Computed values

With r2SCANh, we obtain for AgF₅Zn (C2/c) a net magnetization of 0.00 μB/atom. With HSE, we obtain for Ge₂O₆Pd (P4₂/mnm) a net magnetization of 0.00 μB/atom. With PBE0, we obtain for Cl₂Mg (Fd-3m) a net magnetization of 0.00 μB/atom. Calculations on TaMo3 (P4/nmm) with r²SCAN yield a net magnetization of 0.00 μB/atom. Calculations on ThO2 (Fm-3m) with r2SCAN+U yield a net magnetization of 0.00 μB/atom. Calculations on AlBiNaSb₃ (Pnma) with r2SCAN+rVV10 yield a net magnetization of 0.00 μB/atom. Calculations on ordered Sn₀.₅Ge₀.₅Se (R3m) with r2SCAN+rVV10 yield a net magnetization of 0.00 μB/atom. With r²SCAN, we obtain for Au₂CuSe₄Ta (P-42m) a net magnetization of 0.00 μB/atom. Calculations on AlAsTe₃ (C2/m) with HSEsol yield a net magnetization of 0.00 μB/atom. Calculations on GeInSn₃Te₅ (R3m) with r2SCAN+rVV10 yield a net magnetization of 0.00 μB/atom. With r²SCAN, we obtain for Cd₂GaLiMg₄ (I4/mcm) a net magnetization of 0.00 μB/atom. Calculations on CaGaN₃Ti (Cc) with r²SCAN yield a net magnetization of 0.00 μB/atom. With r²SCAN, we obtain for Au₃PdSc₂ (P4mm) a net magnetization of 0.00 μB/atom. Calculations on InIr3S6 (I41/amd) with r2SCAN+rVV10 yield a net magnetization of 0.00 μB/atom. Calculations on O₅TiW (P-1) with HSE yield a net magnetization of 0.00 μB/atom. With r2SCAN+U, we obtain for CrF₃O₃RbV (P3) (remark: the magnetic order is undecided) a net magnetization of 0.33 μB/atom. With r²SCAN, we obtain for Mg2C (P42/mnm) a net magnetization of 0.00 μB/atom. With r²SCAN, we obtain for Zr8C3N4 (C2/m) a net magnetization of 0.00 μB/atom. With HSE06+D3, we obtain for S₁₃Sn₅W₂ (P312) a net magnetization of 0.00 μB/atom. Calculations on GdMnNaO₆Ti (Pc) with r²SCAN yield a net magnetization of 0.00 μB/atom. Calculations on Al₄Pt (Cmmm) with r²SCAN yield a net magnetization of 0.00 μB/atom. With r²SCAN, we obtain for ordered Ba₀.₇₅Sr₀.₂₅ZrO₃ (P4₂/nmc) a net magnetization of 0.00 μB/atom. With HSE, we obtain for Ga₂GeN₄Zn (I-4) a net magnetization of 0.00 μB/atom. With r²SCAN, we obtain for N₄Si₃ (P2/m) a net magnetization of 0.00 μB/atom.